formula, theory, energy from the start [eV]
"Si: the Si(001) surface with 3 Cl added and 2 Si removed, structure f3aed0", PBEsol, 0.22
"HfO2: polar orthorhombic HfO2 with 1 F, 1 Si and 1 H added, and 1 Hf removed, in charge state +2, structure 0478b2", r2SCAN meta-GGA, -0.90